| Crystal | Space group | Case | Functional | Computed energy gap [eV] | measured |
|---|---|---|---|---|---|
| rutile GeO2 | P42/mnm | -3.6% biaxial strain in the (001) plane | PBEsol | 1.99 | unstrained GeO2 (rutile, P42/mnm): band gap 4.68 eV |
| rhombohedral LaAlO3 | - | pressurized to 3 GPa | HSE06@PBE | 5.68 | LaAlO3 (perovskite, R-3c) at ambient pressure: band gap 5.6 eV |